First-principles data

TaGeSi (I4mm) by r²SCAN -> ρ 10.19 g/cm3, formation energy with respect to competing phases 146 meV atom⁻¹, E_coh per atom 5.74 eV/atom, electronic density of states at the Fermi level N(EF) 0.25 per eV per atom
YSc2ON2 (P3m1) by r²SCAN -> ρ 5.03 g/cm3, formation energy with respect to competing phases 59 meV atom⁻¹, E_coh per atom 6.59 eV/atom, electronic density of states at the Fermi level N(EF) 0.17 per eV per atom